Computed values

Calculations on tetragonal ordered ZnGe0.5Si0.5P2 (I-4) with r2SCANh yield a cell volume per atom of 19.4 Å³ per atom.
Calculations on tetragonal Ga2SiS (P-4m2) with r2SCAN+rVV10 yield a mass per unit volume of 3.87 g/cm³, an energy above the convex hull of competing phases of 83 meV atom⁻¹ and a cohesive energy of the solid of 3.79 eV/atom.
With r2SCANh, we obtain for Na2TiTeO6 (R3) a calculated direct gap E_g^dir of 4.30 eV, a calculated energy gap including spin-orbit interaction of 4.20 eV, a mass per unit volume of 4.30 g/cm³ and an energy above the convex hull of competing phases of -40 meV atom⁻¹.
With HSE, we obtain for orthorhombic ordered GaAl2O5 (Pnnm) a calculated direct gap E_g^dir of 5.72 eV.